First-principles data

We ran a dielectric-dependent hybrid with spin–orbit coupling on the SrₓPb₁₋ₓSnO₃ (x = 0.5)/CaZrO₃ heterojunction, coherently strained to (001)-oriented Sr₀.₅Pb₀.₅SnO₃ (remark: this method failed a lab check: barrier for electrons) and found that its conduction-band edge of the second layer above that of the first layer is 1.915 eV. When In0.1875Ga0.8125As0.6875Sb0.3125/AlAs0.625Sb0.375 on AlAs0.625Sb0.375(001) is calculated with HSE06 with spin–orbit coupling, the conduction-band edge of the second layer above that of the first layer is 0.547 eV, the valence-band edge of the first layer above that of the second layer is 0.415 eV, the calculated E_g(first layer) is 0.597 eV and the calculated E_g(second layer) is 1.559 eV.